First-principles data

Crystal  Case  Method  Remark  Result
tin-doped anatase TiO2 (I41/amd), 1.56% Ti-site substitution, 4.6×10²⁰ cm⁻³  neutral dopants in a periodic supercell, undoped r2SCAN lattice parameters  DFT (r2SCAN)  not checked against measurements  mean linear strain ε_lin if the fixed-cell constraint were released 0.113 %; (c − c₀)/c₀ expected on cell optimisation 0.222 %; strain normal to the c axis if the cell were allowed to relax 0.058 %; fractional lattice constant change divided by dopant number density 2.47 Å^3; calculated band gap change due to dopant-induced lattice strain alone 0.002 eV
product complex of the gas-phase abstraction V(N(CH3)2)4 + OH → V(CH3NCH2)(N(CH3)2)3 + H2O  spin triplet  ωB97X-D3(BJ)  -  C-H bond length (bond that breaks during the reaction) 3.11 angstrom; MBO(C–H) for the bond broken during the reaction 0.00; oxygen–hydrogen distance for the bond that the reaction forms 0.98 angstrom; Mayer bond order for the oxygen–hydrogen bond established in the course of the reaction 0.96
cobalt cluster (n = 6) on a bare alpha-phase MoO3(010) substrate  adsorption only, no surface reaction  HSE06+D3(BJ)//r²SCAN+rVV10  the same calculation in r2SCAN+rVV10 missed its lab check; an atom lies within the surface; may include a change of the surface itself; the program warned about an electronic state; the flat form isn't level  relative energy of the upright or heaped isomer with respect to the flat-lying isomer 0.32 eV
an extra Sb atom in amorphous Si3N4  charge -1, Fermi level at mid-gap, mean over cells' lowest sites  r²SCAN+rVV10 on r²SCAN geometries  not checked against measurements; a learned potential made the glass; the guest binds to a flaw of the glass in some cells  solution energy relative to bulk Sb 3.08 eV; solution energy relative to a free Sb atom 0.29 eV
amorphous indium gallium oxide with an atomic In:Ga ratio of 2:1  O atom (bonded to 3 In and 1 Ga at 2.03 to 2.21 Å), no defects, quench #5  HSE06 on r²SCAN geometries  such values missed their lab check; a learned potential made the glass  C_Q (e²qQ/h) of ¹⁷O -1.71 MHz
MoBr4(ads) → MoBr3(ads) + Br(ads) on Si-terminated Mo5Si3(110)  -  optB88-vdW//rev-vdW-DF2  this method puts whole depositions too far uphill  reaction energy relative to isolated adsorbed species, without coadsorbate interactions -2.10 eV
fifth intermediate in the aqueous cleavage of the Si-N bond of Si(NH2)2F-N(SiH3)2 (a cluster model of silicon nitride) by water (helped by NH3)  3 further explicit waters, etchant at 1 mol/L, associative path; at this point: adduct  B3LYP-D4/C-PCM  -  d(Si–N) for the bond to the leaving group 1.834 angstrom
luzonite-type Ga0.75Al0.25As  Sb replacing Al, ordered phase of the alloy  DD-RSH-CAM  -  PL FWHM (300 K, hole capture, initial charge +1) 0.25 eV